Calculated properties

DFT (r2SCAN) run on D023-ZrGa3 [I4/mmm], (101) surface, ending in half a plane of Ga over Ga, Ga and Zr finished: workfunction = 4.3 eV
DFT (r2SCAN) run on cubic La6 Mg23 Sb1(110) [Fm-3m, no. 225], outermost layer 2 Mg, subsurface 2 La finished: workfunction = 3.4 eV
r2SCAN+rVV10 with HSE06 band edges run on hexagonal Mo3 S8 W1 [P-6m2, no. 187], vacancy on the S sublattice, 2h position, fractional coordinates 1/3, 2/3, 0.44, in the growth environment where the defect forms most easily finished: formation energy (EF = Eg/2) = 1.77 eV
r2SCAN with HSE06 band edges run on monoclinic Al2 Ca3 P4 [C2/c, no. 15], Ni substituting for Al, at the chemical potential limit most favorable to the defect finished: E_form at the VBM (q = -3) = 5.25 eV